Crystal & Space group & Case & Method & Remark & ΔE_sub [eV] \\
\hline
AlLa3MnS7 & P6_3, no. 173 & Y-on-La substitution (YLa), 1-in-6 replacement & r²SCAN+rVV10 & not the ground state; doubtful: it includes the strain energy of another functional's geometry & 0.5 \\